First-principles data

| Crystal | Case | Method | Remark | ⁸⁹Y Fermi contact coupling a_iso [MHz] | Anisotropic ⁸⁹Y hyperfine parameter b (A∥ = a + 2b) [MHz] |
|---|---|---|---|---|---|
| C-type yttrium(III) oxide | N–vacancy complex (N_O–Va_Y), charge 0, spin 1, on the Y site with 6 O at a mean 2.28 Å, about C1 symmetry, nucleus: Y with 5 O at 2.18 to 2.31 Å and 1 N at 2.75 Å, 2.75 Å from the atom with the most spin | HSE06 | the isotropic part lacks core polarization | -4.91 | -1.05 |